DFT results

HSE06 hybrid DFT run on Au3La4Ru (space group Pmm2) finished: density of states N(E) averaged over approximately E_F ± 0.2 eV = 0.582 states/eV per atom
rev-vdW-DF2 run on HfSe2Te2Zr (space group P-3m1), keeping the HfTiSe2Te2 lattice (remark: doubtful) finished: density of states N(E) averaged over approximately E_F ± 0.2 eV = 0.296 states/eV per atom